NbOBrI$_2$ in No. 12, substitutional Mo impurity at the Nb site ($\mathrm{Mo_{Nb}}$), 1-in-6 replacement; r2SCAN+rVV10 (remark: doubtful: the result may have an error that comes from the set-up or the analysis); highest spin magnetic moment among all atomic sites 0.550 μ_B
LuVO$_4$ in No. 13, (001) surface, 10.1 Å thick film; r2SCAN meta-GGA; ionization potential (IP) 7.6 eV
Ag$_4$Al$_7$ in No. 1; HISS; density of electronic states g(E) within roughly 0.4 eV on either side of the Fermi level 0.261 states/eV per atom
HfNb$_2$MoC$_4$ in No. 12, (010) surface, 4.7 Å thick film; HSE12s; work function φ 3.9 eV
Hf$_3$S$_3$Se$_2$Te in No. 8, atomically thin sheet, layer number N = 1; DFT-LDA (remark: doubtful: it includes the strain energy of another functional's geometry); formation energy -1.4 eV atom⁻¹
SrScAgTe$_3$ in No. 11, (100) surface, 16.2 Å thick film; MS2 (remark: doubtful: it includes the strain energy of another functional's geometry); surface energy σ 0.6 J m⁻²
Y2Zn2Al in P4/mbm, (100) surface, 13.8 Å film; HSE06 hybrid DFT; density of electronic states g(E) within roughly 0.2 eV on either side of the Fermi level 0.692 states/eV per atom
Pu2Pd2In in P4/mbm, (100) surface, 3.7 Å film; HSE06 hybrid DFT (remark: not the ground state); work function φ 2.9 eV
ScTiIr in P31m, neutral Sc vacancy, 27-atom cell; rev-vdW-DF2; density of electronic states g(E) within roughly 0.4 eV on either side of the Fermi level 1.077 states/eV per atom
GaAs in No. 136, (100) surface, 17.3 Å thick film; SCAN+rVV10 (remark: doubtful: it includes the strain energy of another functional's geometry); surface energy σ 0.5 J m⁻²; vs lab value: GaAs (F-43m): surface energy 0.76 J/m² ((110) face, fracture surface energy)
MgSc4In3 in Pmma, Zr substituting for Sc (site 2 of 2), 1 in 16; WC (remark: doubtful: it includes the strain energy of another functional's geometry); ΔE$_{sub}$ 0.4 eV
Cd$_4$Hg$_4$S$_5$Te$_3$ in No. 6, neutral vacancy on the S sublattice ($\mathrm{V_{S}}$) (site 4 of 5), 32-atom supercell; r2SCAN meta-GGA; average outward displacement of the defect's nearest neighbors -0.004 Å; greatest distance moved by any host atom 1.248 Å
orthorhombic CaGeO$_3$ perovskite, (100) surface, 5.3 Å thick film; HSE06 hybrid DFT; theoretical band gap E$_g$ 4.1 eV
AgAl in No. 59, (001) surface, 14.2 Å thick film; DFT (PBEsol); work function φ 4.2 eV
AlGa2Se3 in P-1; HSE06+D3(BJ) (remark: doubtful); CBM effective mass 0.39 m_0
Zr4Ti3SnO16 in Pmm2; HSE06 hybrid DFT; Sn–neighbour distance averaged over the 6 closest atoms 2.067 Å